Computed values

compound & method & energy relative to the rock-salt phase [meV/atom] \\
\hline
2H-ZnSe & RPA@r2SCAN & -302.4 \\